formula	space group	functional	frequency of the lowest Γ-point optical mode [1/cm]	highest Γ-point phonon frequency including LO–TO splitting [1/cm]
GaCl	Cmcm	r2SCAN+rVV10	-12	237